First-principles data

| Formula | Case | Theory | Remark | d_O-Si [angstrom] | Interatomic distance of the O-Mo bond (substrate to adsorbate) [angstrom] |
|---|---|---|---|---|---|
| α-cristobalite SiO2(101) with 4.9 Q³ silanols/nm² | surface O atom (bonded to Si, and to Mo of the adsorbate; 0.1 Å above the adsorbate-free surface's top heavy atom) beside the adsorbed product of the step O-MoOCl3* + H2S → O-MoOCl2(SH)* + HCl (earlier: MoOCl4 binds at O-H and loses Cl as HCl), 0.61 nm⁻² coverage | r2SCAN+rVV10 | the product may have lower forms | 1.65 | 1.84 |